DFT results

crystal & symmetry & theory & result \\
\hline
Ga4GeSb2Se & I-42m & r2SCAN+rVV10 & mean phonon frequency ⟨ω⟩ for Ga atoms 161 1/cm; mean phonon frequency ⟨ω⟩ for Ge atoms 179 1/cm; mean phonon frequency ⟨ω⟩ for Sb atoms 134 1/cm; mean phonon frequency ⟨ω⟩ for Se atoms 141 1/cm \\
Bi$_8$Te$_3$ & R$\bar{3}$m & r2SCAN+rVV10 & DOS-weighted average phonon frequency ω$_{av}$ 76 1/cm; Debye characteristic temperature from the first moment of the phonon spectrum 146 K; maximum phonon gap width Δω$_{max}$ 0 1/cm; zero-point vibrational energy (ZPVE) 14.2 meV/atom; isochoric specific heat capacity (298 K) 0.132 J/g·K \\
BaMnB$_2$O$_5$ & P2$_1$/c & r2SCAN+U & mean phonon frequency ⟨ω⟩ for Ba atoms 103 1/cm; mean phonon frequency ⟨ω⟩ for Mn atoms 201 1/cm; mean phonon frequency ⟨ω⟩ for B atoms 893 1/cm; mean phonon frequency ⟨ω⟩ for O atoms 484 1/cm \\
KCeF4 & Pnma & r2SCAN+U & mean phonon frequency ⟨ω⟩ for K atoms 141 1/cm; mean phonon frequency ⟨ω⟩ for Ce atoms 145 1/cm; mean phonon frequency ⟨ω⟩ for F atoms 252 1/cm \\
Ag$_5$In$_2$Cl$_{12}$ & C2/m & r2SCAN+rVV10 & mean phonon frequency ⟨ω⟩ for Ag atoms 78 1/cm; mean phonon frequency ⟨ω⟩ for In atoms 127 1/cm; mean phonon frequency ⟨ω⟩ for Cl atoms 164 1/cm \\
ordered MoTe$_{1.5}$Se$_{0.5}$ & P3m1 & r2SCAN+rVV10 & mean phonon frequency ⟨ω⟩ for Mo atoms 210 1/cm; mean phonon frequency ⟨ω⟩ for Te atoms 139 1/cm; mean phonon frequency ⟨ω⟩ for Se atoms 177 1/cm \\
AuTa$_2$F$_{12}$ & P$\bar{1}$ & r2SCAN+rVV10 & mean phonon frequency ⟨ω⟩ for Au atoms 107 1/cm; mean phonon frequency ⟨ω⟩ for Ta atoms 173 1/cm; mean phonon frequency ⟨ω⟩ for F atoms 317 1/cm \\
scheelite-type HfGeO$_4$ & - & DFT-r2SCAN & mean phonon frequency ⟨ω⟩ for Hf atoms 164 1/cm; mean phonon frequency ⟨ω⟩ for Ge atoms 297 1/cm; mean phonon frequency ⟨ω⟩ for O atoms 503 1/cm \\
CaIn2O4 & Pnma & DFT-r2SCAN & mean phonon frequency ⟨ω⟩ for Ca atoms 206 1/cm; mean phonon frequency ⟨ω⟩ for In atoms 178 1/cm; mean phonon frequency ⟨ω⟩ for O atoms 401 1/cm \\
LuAlO3 & Pnma & DFT-r2SCAN & mean phonon frequency ⟨ω⟩ for Lu atoms 137 1/cm; mean phonon frequency ⟨ω⟩ for Al atoms 431 1/cm; mean phonon frequency ⟨ω⟩ for O atoms 481 1/cm \\
Cd$_2$BeO$_3$ & Cmc2$_1$ & DFT-r2SCAN & mean phonon frequency ⟨ω⟩ for Cd atoms 125 1/cm; mean phonon frequency ⟨ω⟩ for Be atoms 626 1/cm; mean phonon frequency ⟨ω⟩ for O atoms 431 1/cm \\
TlF$_3$ & Pnma & DFT-r2SCAN & mean phonon frequency ⟨ω⟩ for Tl atoms 116 1/cm; mean phonon frequency ⟨ω⟩ for F atoms 274 1/cm \\
HfRuTe & F$\bar{4}$3m & DFT-r2SCAN & mean phonon frequency ⟨ω⟩ for Hf atoms 131 1/cm; mean phonon frequency ⟨ω⟩ for Ru atoms 182 1/cm; mean phonon frequency ⟨ω⟩ for Te atoms 153 1/cm \\
Ca$_2$CuO$_2$Br$_2$ & I4/mmm & r2SCAN+rVV10 & mean phonon frequency ⟨ω⟩ for Ca atoms 190 1/cm; mean phonon frequency ⟨ω⟩ for Cu atoms 227 1/cm; mean phonon frequency ⟨ω⟩ for O atoms 379 1/cm; mean phonon frequency ⟨ω⟩ for Br atoms 102 1/cm \\
Sr2MnTiO6 & Fm-3m & r2SCAN+U & mean phonon frequency ⟨ω⟩ for Sr atoms 137 1/cm; mean phonon frequency ⟨ω⟩ for Mn atoms 340 1/cm; mean phonon frequency ⟨ω⟩ for Ti atoms 308 1/cm; mean phonon frequency ⟨ω⟩ for O atoms 407 1/cm \\
ThSe$_2$ & Pnma & r2SCAN+rVV10 & mean phonon frequency ⟨ω⟩ for Th atoms 90 1/cm; mean phonon frequency ⟨ω⟩ for Se atoms 142 1/cm \\
Sr$_2$MnZrS$_5$ & Cmc2$_1$ & DFT-r2SCAN & mean phonon frequency ⟨ω⟩ for Sr atoms 109 1/cm; mean phonon frequency ⟨ω⟩ for Mn atoms 163 1/cm; mean phonon frequency ⟨ω⟩ for Zr atoms 145 1/cm; mean phonon frequency ⟨ω⟩ for S atoms 226 1/cm \\
TaSe$_2$ & R$\bar{3}$m & r2SCAN+rVV10 & mean phonon frequency ⟨ω⟩ for Ta atoms 114 1/cm; mean phonon frequency ⟨ω⟩ for Se atoms 175 1/cm \\
CaTi$_2$O$_4$ & Cmcm & r2SCAN+U & mean phonon frequency ⟨ω⟩ for Ca atoms 240 1/cm; mean phonon frequency ⟨ω⟩ for Ti atoms 282 1/cm; mean phonon frequency ⟨ω⟩ for O atoms 425 1/cm \\
K$_5$AuO$_2$Te & P4/mmm & r2SCAN+rVV10 & mean phonon frequency ⟨ω⟩ for K atoms 118 1/cm; mean phonon frequency ⟨ω⟩ for Au atoms 89 1/cm; mean phonon frequency ⟨ω⟩ for O atoms 347 1/cm; mean phonon frequency ⟨ω⟩ for Te atoms 72 1/cm \\
Sr$_2$LaBiO$_6$ & R$\bar{3}$ & DFT-r2SCAN & mean phonon frequency ⟨ω⟩ for Sr atoms 122 1/cm; mean phonon frequency ⟨ω⟩ for La atoms 145 1/cm; mean phonon frequency ⟨ω⟩ for Bi atoms 163 1/cm; mean phonon frequency ⟨ω⟩ for O atoms 346 1/cm \\
ZnGa$_2$Te$_4$ & I$\bar{4}$2m & r2SCAN+rVV10 & mean phonon frequency ⟨ω⟩ for Zn atoms 139 1/cm; mean phonon frequency ⟨ω⟩ for Ga atoms 161 1/cm; mean phonon frequency ⟨ω⟩ for Te atoms 109 1/cm \\
Sc2SnTe4 & C2/m & r2SCAN+rVV10 & DOS-weighted average phonon frequency ω$_{av}$ 115 1/cm; Debye characteristic temperature from the first moment of the phonon spectrum 221 K; maximum phonon gap width Δω$_{max}$ 31 1/cm; zero-point vibrational energy (ZPVE) 21.4 meV/atom; isochoric specific heat capacity (298 K) 0.235 J/g·K \\
NdCrGe$_3$ & P6$_3$/mmc & DFT-r2SCAN & mean phonon frequency ⟨ω⟩ for Nd atoms 93 1/cm; mean phonon frequency ⟨ω⟩ for Cr atoms 198 1/cm; mean phonon frequency ⟨ω⟩ for Ge atoms 160 1/cm \\
KDy2Cl7 & P21/c & r2SCAN+rVV10 & mean phonon frequency ⟨ω⟩ for K atoms 92 1/cm; mean phonon frequency ⟨ω⟩ for Dy atoms 112 1/cm; mean phonon frequency ⟨ω⟩ for Cl atoms 174 1/cm \\
SrNiSi3 & I4mm & DFT-r2SCAN & mean phonon frequency ⟨ω⟩ for Sr atoms 142 1/cm; mean phonon frequency ⟨ω⟩ for Ni atoms 200 1/cm; mean phonon frequency ⟨ω⟩ for Si atoms 253 1/cm \\
Ba$_4$Au$_3$Si$_{20}$ & Pm$\bar{3}$n & DFT-r2SCAN & mean phonon frequency ⟨ω⟩ for Ba atoms 72 1/cm; mean phonon frequency ⟨ω⟩ for Au atoms 90 1/cm; mean phonon frequency ⟨ω⟩ for Si atoms 293 1/cm \\
Ba$_6$O$_5$F & C2/m & DFT-r2SCAN & DOS-weighted average phonon frequency ω$_{av}$ 159 1/cm; Debye characteristic temperature from the first moment of the phonon spectrum 305 K; maximum phonon gap width Δω$_{max}$ 11 1/cm; zero-point vibrational energy (ZPVE) 29.6 meV/atom; isochoric specific heat capacity (298 K) 0.306 J/g·K \\
La2GaAlO6 & C2/m & DFT-r2SCAN & mean phonon frequency ⟨ω⟩ for La atoms 133 1/cm; mean phonon frequency ⟨ω⟩ for Ga atoms 249 1/cm; mean phonon frequency ⟨ω⟩ for Al atoms 420 1/cm; mean phonon frequency ⟨ω⟩ for O atoms 416 1/cm \\
SrCo$_3$(PO$_4$)$_3$ & Imma & r2SCAN+U & DOS-weighted average phonon frequency ω$_{av}$ 463 1/cm; Debye characteristic temperature from the first moment of the phonon spectrum 889 K; maximum phonon gap width Δω$_{max}$ 142 1/cm; zero-point vibrational energy (ZPVE) 86.1 meV/atom; isochoric specific heat capacity (298 K) 0.582 J/g·K \\
FeIn(BO3)2 & R-3 & r2SCAN+U & mean phonon frequency ⟨ω⟩ for Fe atoms 249 1/cm; mean phonon frequency ⟨ω⟩ for In atoms 168 1/cm; mean phonon frequency ⟨ω⟩ for B atoms 895 1/cm; mean phonon frequency ⟨ω⟩ for O atoms 519 1/cm \\
AlV$_3$O$_9$ & C2/c & DFT-r2SCAN & mean phonon frequency ⟨ω⟩ for Al atoms 373 1/cm; mean phonon frequency ⟨ω⟩ for V atoms 421 1/cm; mean phonon frequency ⟨ω⟩ for O atoms 442 1/cm \\